Simulation summary

crystal	symmetry	system	functional	remark	result	experiment
bare C54-TiSi2(001)	-	O atom (bonded to Mo, and to Ti of the surface) of intact adsorbed MoO2Cl2, coverage 0.64 per nm²	RPBE ΔSCF on r2SCAN+rVV10 geometries	its lab check passed, but had no case like this; the thin slab distorts; the surface is metastable, as it has a lower form; partly dissociated, with a bond stretched by over 18%; at best metastable, as a reacted form is lower	O 1s core-level binding energy (CLBE, Fermi-level reference, aligned to one measured peak) 529.82 eV	-
hydrogenated amorphous silicon carbon nitride (SiCN:H) with 39 at.% H (model composition Si36N22C28H54)	-	reaction Si-N + NH3 → Si-NH2 + H-N of one molecule with one Si-N bond, lowest found in a search over such bonds	rev-vdW-DF2 on r2SCAN+rVV10 geometries	the same calculation in r2SCAN+rVV10 missed its lab check on reaction energies; the glass is a bond-switching model	ΔE_rxn (vs. free molecule + empty glass, negative = favourable) -0.92 eV	-
a free-standing (110) film of 8 cation layers cut from anatase (I41/amd) TiO2	-	bare	r2SCAN+rVV10	the same calculation in HSE06 missed its lab check; the k-mesh can miss a band edge	ionization energy from the bulk VBM averaged over both surfaces 7.20 eV	-
the gas-phase reaction Fe(CO)4(thf) → Fe(CO)4 + THF	-	thf: tetrahydrofuran	CCSD(T)//PBE0-D3(BJ)	a ground state's spin is unsure; a large T1 diagnostic	BDE at 298 K 106.6 kJ/mol	-
HfO2	Pca21	S migration by the interstitial mechanism, path: the lowest for long-range travel along one line, charge -2	HSE06	a rival form or path lies close; not checked against measurements	pressure derivative of the migration barrier, dE_m/dP -0.4 Å^3; dE_m/dε for in-plane biaxial strain, (001) plane (ε > 0 in tension) 47 meV/%; strain coefficient of the migration energy under uniaxial tension along [100] -11 meV/%	-
the gas-phase reaction Ge(NMe2)(OH)3 → Ge(NMe2)(OH)2 + OH	-	-	ωB97M-V//PBE0-D3(BJ)	not checked against measurements	BDE at 298 K 427.4 kJ/mol; free energy change ΔG for the reaction at 298 K, 1 bar 380 kJ/mol; free energy change ΔG for the reaction at 500 K, 1 bar 348 kJ/mol; free energy change ΔG for the reaction at 700 K, 1 bar 316 kJ/mol	-
3-atom Nb nucleus on a Ru(0001) substrate	-	lowest flat-lying form	r2SCAN+rVV10	-	shortest intracluster Nb–Nb distance 3.18 angstrom; distance to the nearest surface Ru atom 2.31 angstrom; Bader net charge on the supported cluster (positive = electron-deficient) 2.25 e; ms of the cluster (Hirshfeld, net) 0.0 Bohr magnetons; metal–support adhesion energy of the whole cluster, with the free cluster held in its adsorbed shape (positive if bound) 16.75 eV	-
otherwise H-covered 4H-SiC(11-20)	-	reaction BH3(g) → BH2* + H* (dissociative adsorption; BH2 goes to the C atom and H to the Si atom) at two bonded surface atoms (bare Si and bare C), 1.07 nm² cell	ωB97M-V//r2SCAN+rVV10	not checked against measurements; the adsorbed state is at another site	E_ads of the unreacted molecule (negative = bound) -0.82 eV	-
a-GaZnO (Ga:Zn = 5:1)	-	Ga atom (neighbours O at 1.82, 1.85, 1.87 and 1.87 Å; nearest metal Ga at 2.79 Å; 4.12 Å from the defect) at an O vacancy (charge +1; the missing O was bonded to 3 Ga; nearest metals Ga at 1.6 Å, Ga at 2.3 Å, Ga at 2.5 Å, Ga at 2.9 Å and Ga at 3.3 Å)	HSE06 on r2SCAN geometries	a learned potential made the glass; it may ionize in a larger cell; this form is never the stable one in HSE06	s contribution to the local spin moment in the PAW sphere 0.007 electrons; p-electron spin moment of the atom within its PAW sphere 0.004 electrons; d-projected spin population within the atomic PAW sphere 0.001 electrons	-
polar orthorhombic (Pca21) ZrO2 with 12.5% Ce on the cation sites, the dopants filling adjacent cation planes in turn, normal to the b axis	-	stress-free, Zr28Ce4O64 cell, uniform polarization reversal through the tetragonal structure	GGA-PBEsol	not checked against measurements	switching barrier Eb 19.0 meV per formula unit; E_reversed − E_initial (dopants fixed in place) -0.2 meV per formula unit; spontaneous polarization Ps (half the switched charge along c) 46.3 μC cm⁻²	-
gas-phase reaction Sn(dmp)2 → Sn(dmp) + dmp	-	dmp: 3-dimethylaminopropyl	a collision-limit estimate on ωB97M(2)//PBE0-D3(BJ)	not checked against measurements	upper bound on log10(k∞/s⁻¹) at 200 °C -8.4; upper bound on log10(k∞/s⁻¹) at 300 °C -3.2; upper bound on log10(k∞/s⁻¹) at 400 °C 0.5	-
gas-phase reaction TaI5 + HCOOH → Ta(HCOO)I4 + HI	-	-	PW6B95-D3(BJ) on a saddle from the learned potential OrbMol-v2	not checked against measurements; DFT didn't confirm this saddle	singlet transition-state energy without ZPE relative to the free reactants -11.5 kJ/mol	-
ZnTe	F-43m	Sn on Te's site	HSE06	-	r_min(Sn–Zn), charge state q = -2 2.49 angstrom; tin displacement from the lattice site in the -2 charge state 0.04 angstrom	-
second transition state in the aqueous cleavage of the Si-O bond of SiF3-OB(OH)2 (a cluster model of borosilicate glass) by H3PO4	-	3 further explicit waters, etchant at 1 mol/L, associative path; at this point: Si-O forms and H transfer	B3LYP-D4/C-PCM	-	Si–O distance to the leaving group 1.670 angstrom; magnitude of the imaginary wavenumber 56 1/cm; length of the partially formed Si-O bond 2.882 angstrom; attack angle relative to the bond to the leaving group 75 degrees	-
Al/Rh-terminated RhAl(110) with adsorbed AlClI3	-	-	rev-vdW-DF2	some starts fell apart, so it may be short-lived	net adsorbate charge (Bader partitioning of the electron density) -0.21 e; adsorption-induced work function change at a coverage of one adsorbate per 1.01 nm² -0.16 eV; highest harmonic vibrational frequency of the adsorbate 514 1/cm	-
reaction Cu(hfac)2* → Cu(CF3C(O)CC(CF3)O)(hfac)* + H* on Al-terminated θ-CuAl2(001) precovered with 15.9 Al per nm²	-	1.83 nm² cell, hfac: hexafluoroacetylacetonate	harmonic transition-state theory on rev-vdW-DF2	this method missed its lab check on clean surfaces' barriers; only an estimate, as no saddle converged; may be too fast, as any rise to the separated fragments isn't counted	common logarithm of the reaction probability per molecule striking the surface from the gas at 300 °C 0.0	-
IrAl	Pm-3m	(100) cleavage, cut between atomic planes 1.50 Å apart, with Al outermost on one side and Ir on the other	r²SCAN	not checked against measurements	Griffith work of fracture after relaxation in a 1×1 in-plane cell (both fracture surfaces together) 6.51 J/m2; sum of the unrelaxed surface energies of the two cleavage faces (γ1 + γ2) 7.03 J/m2; σ_max of the rigid traction–separation curve 37.4 GPa; displacement jump at peak traction 0.67 angstrom; unrelaxed cleavage energy per broken bond 0.65 eV	-
ZrBeSi	P63/mmc	-	r²SCAN	-	cell length a 3.729 angstrom; cell length c 7.238 angstrom	a = 3.71, c = 7.19 Å (filled NiAs type, X-ray diffraction)
hexagonal 2H-WSe2 (P63/mmc) with W sites 2% occupied by V (3.2×10²⁰ dopants/cm³)	-	bulk layered crystal, periodic array of neutral dopants, at the undoped r2SCAN+rVV10 lattice, no spin-orbit coupling	TASK on r2SCAN+rVV10 geometries	not checked against measurements	energy of the conduction valley at 0.25 of the way from K to H relative to the band edge (undoped host) 0.186 eV; change on doping in the energy of the conduction valley at 0.25 of the way from K to H relative to the band edge -0.007 eV; depth of the valence valley at K below the valence band edge (undoped host) 0.222 eV; change on doping in the depth of the valence valley at K below the valence band edge -0.024 eV	-
melt-quenched amorphous InGaZnO4 (quench rate 270 K/ps)	-	Ga atom (bonded to 5 O at 1.82 to 2.09 Å), defect-free, quenched sample 2	r2SCAN with semicore states	such values missed their lab check; a learned potential made the glass	nuclear quadrupole coupling constant C_Q of ⁷¹Ga -11.9 MHz	-
diamond cubic Si	-	H interstitial defect neighboring a Fe interstitial defect, charge +2, spin 3/2, about Cs symmetry, nucleus: Si with 4 Si at 2.36 to 2.41 Å and 1 Fe at 2.77 Å, 2.77 Å from the atom with the most spin, mean of 2 alike	HSE06	the isotropic part lacks core polarization	isotropic hyperfine constant a(²⁹Si) -5.01 MHz; ²⁹Si anisotropic HFCC A_aniso (A∥ = A_iso + 2A_aniso) -0.32 MHz	-
reaction Ti(C2H5)CpCl2* → TiCpCl2* + C2H5* on Al-terminated Al3Ti(110)	-	-	harmonic transition-state theory on optB88-vdW//rev-vdW-DF2	the same calculation in rev-vdW-DF2 missed its lab check on barriers; the barrier may be far too high, as the path may not begin at the reactant's lowest pose	log10 of the reverse rate coefficient in s⁻¹ per surface site at 300 °C, for unit coverages of the reacting species -1.1	-
bare Mo(110) versus amorphous Ta2O5 with 4.7 OH per nm²	-	initial uptake of MoO2Cl2 after the inhibitor ethanol (100 Pa; a layer with a one-molecule gap in each cell wherever it stays), precursor at 10 Pa	transition-state theory on rev-vdW-DF2//r2SCAN+rVV10 (no better than guessing on published processes)	this method missed its lab check on sticking probabilities; first steps on ideal surfaces, not a film's selectivity; one patch of a glass that a learned potential made; the limits are for a further step that takes 1 s or no time; the slab has a lower form; this approach missed its lab check on selectivity; uptake on Mo(110) is rough; uptake on Ta2O5 is rough	lower bound on log10 of the ratio of uptake rates, Mo(110) to Ta2O5, at 250 °C 0.3; lower bound on log10 of the ratio of uptake rates, Mo(110) to Ta2O5, at 400 °C 1.2; upper estimate of log10 of the uptake rate on Mo(110) relative to Ta2O5 at 250 °C 2.5; upper estimate of log10 of the uptake rate on Mo(110) relative to Ta2O5 at 400 °C 2.6	-
Al6Re	Cmcm	site-exchange disorder, long-range order parameter 0.75, where 1 is ordered and 0 random	GGA-PBEsol	the perfect host distorts too	typical spacing from one rhenium atom to the closest other rhenium atom 3.79 angstrom; typical interatomic distance from rhenium to the closest aluminum atom 2.53 angstrom; typical spacing from one aluminum atom to the closest other aluminum atom 2.66 angstrom	-